Computed values

| Formula | Space group | Case | Theory | Remark | Surface energy [J/m2] |
|---|---|---|---|---|---|
| SrLaAgIn | F-43m | (110) surface, 5.5 Å film | r²SCAN+SOC | doubtful: it includes the strain energy of another functional's geometry | 0.61 |
| MnP-type WP | Pnma | (010) surface, 9.7 Å film | r²SCAN | - | 2.12 |
| Rb2NiCl5 | I4mm | (100) surface, 17.6 Å film | LDA | doubtful: it includes the strain energy of another functional's geometry | 0.20 |
| Rb2UO4 | I4/mmm | (100) surface, 10.8 Å film | GGA-PBEsol | - | 0.58 |